Within BEEF-vdW, Ru5Cu2Ni (R-3m) (remark: doubtful: it includes the strain energy of another functional's geometry) is found to have a heat of formation of 0.42 eV/atom.
FeCo3Ni2 (Cmmm) was studied in DFT (PBEsol), where its longitudinal acoustic velocity (polycrystalline average) equals 6.386 km/s, its polycrystalline transverse sound velocity equals 3.438 km/s and its Debye temperature (elastic) equals 521.0 K.
Within DFT (PBEsol), FeCu3Ni3 (I4mm) is found to have a magnetization M of 0.48 Bohr magnetons per atom.
Within DFT (PBEsol), CoMoAs2 (P63/mmc) is found to have an atomic volume of 14.5 Å3/atom.